Simulation summary

With PBE0, we obtain for a zirconium monovacancy in HfZrO4 [Pc] (an ordered alloy) (remark: v_Zr(0) can rearrange into a lower defect; the host may rearrange around v_Zr(0); the host may rearrange around v_Zr(-1); v_Zr can rearrange into a lower defect) a (0/1-) defect level above the top of the valence band of 1.92 eV.
With r2SCAN, we obtain for a (0001)-oriented Sr2H3I surface [P-3m1] (terminated by half a layer of I over Sr) a surface energy of 0.40 J m-2.
With r2SCAN, we obtain for a (111)-oriented PrAu2In surface [Fm-3m] (terminated by Au over Pr) a work function Φ of 4.03 eV.
With r2SCAN+rVV10, we obtain for Al/Ga site exchange in Ga7AlSb8 [F-43m] (charge: 0) a close anti-site pair energy of -0.01 eV.
With r2SCAN+U, we obtain for 9R-BaMnO3 [R-3m] a net magnetic moment μ of 0.00 μ_B/atom.
Calculations on a pair made of carbon at the oxygen position and tungsten at the hafnium position in monoclinic HfO2 [P21/c] with PBE0 (remark: the host may rearrange around C_O–W_Hf(+8); C_O–W_Hf(+8) may not be converged; C_O–W_Hf can rearrange into a lower defect; the host may rearrange around C_O(+6); C_O(+6) may not be converged) yield a pair binding energy (energy cost of separating the pair) for C_O^{••••••} + W_Hf^{••} -> (C_O-W_Hf)^{••••••••} of -2.55 eV.
With HSE06, we obtain for a pair made of sulfur at the oxygen position and interstitial gallium in monoclinic Ga2O3 a metastable (2+/1+) defect level above the top of the valence band of 3.36 eV and a metastable (2+/1+) defect level below the bottom of the conduction band of 0.82 eV.
With r2SCAN with HSE06 band edges, we obtain for lithium at the strontium position in Sr2MgH6 [P-3m1] (in equilibrium with the phases into which the crystal would decompose) a formation energy E_f of the defect with charge +1 for a Fermi level at the top of the valence band of 0.84 eV and a formation energy E_f of the defect with charge -1 for a Fermi level at the top of the valence band of 3.48 eV.